Formula  Symmetry  Case  Theory  Remark  Result  experiment
MgLu2O4  Fd-3m  -  HSE  -  theoretical energy gap 5.4 eV  -
CNH6F  No. 160  ε_biax = +1.5% in the (0001) plane, all other strains zero  r2SCAN+D3(BJ)  without LO-TO splitting  highest phonon wavenumber at q = 0 (without LO–TO splitting) 3135 cm-1  -
MnZnSi  No. 129  -  GGA-PBEsol  not the ground state  volume 13 Å³ per atom  -
SrLaZn2Si2  No. 164  -  optB88-vdW  -  theoretical energy gap 0.0 eV  -
VAu  No. 129  -  PBEsol+SOC  -  density of electronic states g(E) within roughly 0.2 eV on either side of the Fermi level 1.171 states/eV per atom; maximum local spin moment 0.354 μB; largest absolute orbital contribution to an atom's magnetic moment 0.013 μB  -
B3 MgTe  -  -1% axial strain in the [110] direction  r²SCAN  -  ρ_calc 3.755 g/cm3; mean distance to the closest neighbouring atom 2.792 Å; shortest Te–X distance (X in the first shell) 2.792 Å; longest center-to-vertex distance in the Te coordination polyhedron 2.797 Å; average Poisson strain 0.325 %  unstrained MgTe (wurtzite, P63mc): density 3.86 g/cm³ (calculated (X-ray) density)
ZrPt8  No. 139  -  GGA-PBEsol  -  lowest ω_opt(Γ) (< 0 if imaginary) 94.25 cm-1  -
Zr6RuIn2  No. 189  -  r²SCAN  -  theoretical energy gap 0.0 eV  -
MgGeSnS3  No. 156  -  GGA-PBEsol  -  volume 20 Å³ per atom  -
Sc3InN4  I4/mmm  +2% uniaxial strain along [001], other dimensions held  PET-OMAD-S (machine-learned potential)  -  E(ε) − E(0) 4.539 meV atom⁻¹; longitudinal stress in uniaxial tension (+) or compression (−) 6.123 GPa  -
BaCa3Zn4Ge4  C2/m  -  GGA-PBEsol  -  density of electronic states g(E) within roughly 0.4 eV on either side of the Fermi level 0.257 states/eV per atom; Voigt–Reuss–Hill shear modulus 36.47 GPa; Hill-averaged Young's modulus 88.63 GPa; highest zone-center phonon frequency of the computed cell 235.1 cm-1; E_mix (ref. BaZnGe and CaZnGe, both P63/mmc) 14.49 meV atom⁻¹; polycrystalline Poisson's ratio ν (Hill average) 0.215  -
MgIn2SnAs4  I-42m  +1.5% biaxial strain in the (001) plane, other dimensions held  evGW0@r2SCAN  -  theoretical minimum direct energy gap 0.697 eV  -